| Compound | Space group | Case | Theory | Remark | Result |
|---|---|---|---|---|---|
| a single Mo adatom on Cu(110) under 3% of biaxial compression | - | - | r²SCAN+rVV10 | this method missed its lab check on metal adatoms; the adatom is metastable, as it's lower once it enters or rearranges the surface; the adatom is partly embedded, or the surface buckles under it | energy change on adsorbing an isolated atom on the surface (negative if bound) -3.092 eV |
| SiMe4 adsorbed on bare Si(100), with buckled dimers (p(2×2)) | - | coverage 0.85 per nm², intact | r²SCAN+rVV10 | - | q_ads (Bader, net) -0.01 e; vacuum-level change caused by the adsorbate -0.29 eV |
| clean (001) surface of C54-type TiSi2 | - | reaction [C6H5N]H* + Hf(NMe2)4 → [C6H5N]Hf(NMe2)3* + HNMe2 (Hf(NMe2)4 = tetrakis(dimethylamido)hafnium) at a full inhibitor layer of aniline (bound by aniline → C6H6N* + H*; 4.5 per nm²), less one molecule per cell,, 1.57 nm² slab cell, gas phase at 10 Pa | transition-state theory on optB88-vdW//r²SCAN+rVV10 | not checked against measurements; other bonds change too; the slab has a lower form; with estimated vibrations | log10 of the reactive sticking coefficient at 250 °C -18.8 |
| hafnon (hafnium(IV) silicate) | - | hydrogen–hydrogen defect pair (H_i–H_i), charge -1, spin 1/2, about C2 symmetry, nucleus: Si with 2 H at 1.58 Å and 4 O at 1.70 to 1.74 Å, 1.58 Å from the atom with the most spin | r²SCAN on HSE06 geometries | this charge is never the stable one | atomic spin population (Voronoi partitioning) 0.054 electrons |
| zinc-blende aluminum monophosphide | - | nitrogen-for-phosphorus substitution (N_P) | DD-RSH-CAM | - | nearest-neighbour distance d_NN of N (neighbour: Al), charge 0 2.03 Å; nitrogen displacement from the lattice site in the 0 charge state 0.00 Å |
| beta-gallium sesquioxide | C2/m, monoclinic | gallium self-interstitial (Ga_i), charge +2, spin 1/2, about Cs symmetry, nucleus: O with 3 Ga at 1.80 to 1.92 Å, 5.07 Å from the atom with the most spin, mean of 2 alike | r²SCAN on HSE06 geometries | this charge is never the stable one | e²qQ/h for ¹⁷O 6.59 MHz; atomic spin population (Voronoi partitioning) 0.003 electrons |
| dried amorphous SiO2 surface with strained, exposed Si and a free OH density of 1.4 nm⁻² | - | C atom (in C5H13AlO; bonded to H, O and 2 C) of reacted AlMe2(OiPr) (inserted into a surface Si-O bond), at a coverage of 0.69/nm² | PBEsol ΔSCF on r²SCAN+rVV10 geometries | its lab check passed, but had no case like this; one small patch, and a learned potential made the glass; the surface is metastable, as it has a lower form; other products may be lower | C 1s XPS binding energy referred to the vacuum level of the surface before adsorption and calibrated to a single measured peak 293.16 eV |
| polar orthorhombic (Pca21) HfO2 with Mg on 9.38% of the cation sites and compensating vacancies on 4.69% of the O sites | - | stress-free, one quasi-random Hf29Mg3O61 cell, single domain, axis 1 the long one and 3 along the polarization as counted from fluorite | r²SCAN+rVV10 | not checked against measurements; uncertain, as one strain is very soft | d31 2.3 pm/V; d32 -2.5 pm/V; d15 3.6 pm/V; d24 14.8 pm/V |
| amorphous Si3N4 with surface densities of 4.3 NH2 and 4.3 NH per nm² | - | reaction Mo(C6H6)2 → Mo(C6H6)* + C6H6 at a full inhibitor layer of acetic acid (bound by AcOH + NH2* → C2H3O2* + NH3; 4.3 per nm²), A = 1.16 nm² per cell | optB88-vdW//r²SCAN+rVV10 | not checked against measurements; a structure isn't fully relaxed; its edge-sharing tetrahedra may be unusually reactive; one patch of a glass that a learned potential made; the slab has a lower form | overall energy change of reaction from isolated reactants to isolated products 1.07 eV |
| antipolar Pbca phase of ZrO2 with Mg substituted on 3.12% of the cation sites and 1.56% of the O sites vacant for charge compensation | - | ε_xx = ε_yy = +1% referred to the polar phase's (111) plane, this phase's own lowest-energy orientation, one SQS realization, Zr31MgO63 | r²SCAN+rVV10 | not checked against measurements | relative energy (polar Pca2_1 film = 0) -3.8 meV per formula unit |
| clean Ru(0001) | - | RuO4 adsorbed on a full inhibitor layer of benzaldehyde (bound by benzaldehyde → C7H5O* + ½ H2; 2.5 per nm²), 1.57 nm² slab cell, gas phase at 10 Pa | transition-state theory on r²SCAN+rVV10 | not checked against measurements; with estimated vibrations | log10 of the equilibrium fractional coverage by the intact molecule at 250 °C, ignoring reactions 0.0 |
| hydroxylated monoclinic HfO2(-111), with 2.3 terminal OH and 2.3 bridging OH per nm² | - | surface Hf atom (bonded to 6 O, and to Cl of the adsorbate; 1.6 Å below the adsorbate-free surface's top heavy atom; one of 3 alike) beside reacted Si2Cl6 (split into Cl5Si2 (on Hf and O) and Cl (on Hf)), coverage 0.76 per nm² | r²SCAN ΔSCF on r²SCAN+rVV10 geometries | its lab check passed, but had no case like this; its calibration, in a metal, may not carry over; other products may be lower; less sure for a transition metal in a compound | Hf 4f7/2 XPS binding energy referred to the vacuum level of the surface before adsorption and calibrated to a single measured peak 21.52 eV |
| non-crystalline InGaZnO4 | - | O atom (bonded to 1 In and 2 Zn; 3.40 Å from the defect) at an O vacancy (charge 0; the missing O was bonded to 2 In and 1 Zn; nearest metals Zn at 1.7 Å, In at 1.8 Å, In at 2.2 Å, Zn at 2.7 Å and Zn at 3.1 Å) | r2SCAN | such values missed their lab check; a learned potential made the glass | C_Q (e²qQ/h) of ¹⁷O 4.57 MHz; EFG tensor asymmetry 0.43 |
| formation of SiH3CH2 and H2O from SiH3CH3 and OH via gas-phase abstraction | - | - | transition-state theory with Eckart tunneling on ωB97M-V//ωB97X-D3(BJ) | - | log10(k_∞/cm³ molecule⁻¹ s⁻¹) at 100 °C -12.5; log10(k_∞/cm³ molecule⁻¹ s⁻¹) at 200 °C -12.3; log10(k_∞/cm³ molecule⁻¹ s⁻¹) at 300 °C -12.1; log10(k_∞/cm³ molecule⁻¹ s⁻¹) at 400 °C -12.0 |
| amorphous In-Ga-Zn-O (In:Ga:Zn = 2:1:1) | - | O atom (bonded to 2 In and 1 Ga at 1.81 to 2.19 Å), non-defective cell, melt-quench realization 7 | r2SCAN | such values missed their lab check; a learned potential made the glass | C_Q (e²qQ/h) of ¹⁷O 4.69 MHz; EFG tensor asymmetry 0.72 |
| amorphous In-Ga-Zn-O (In:Ga:Zn = 1:3:6) | - | O atom (neighbours Zn at 1.87 Å (which has 4 O), Zn at 1.90 Å (3 O), Zn at 1.91 Å (4 O); 2.73 Å from the defect) at an O vacancy (charge +1; the missing O was bonded to 4 Zn; nearest metals Zn at 1.9 Å, Zn at 2.0 Å, Zn at 2.8 Å, Zn at 2.9 Å and Zn at 3.2 Å) | r2SCAN | a learned potential made the glass; this form is never the stable one in HSE06 | s-orbital spin population in the atom's PAW sphere 0.006 electrons; p-projected spin density integrated over the atomic PAW sphere 0.069 electrons |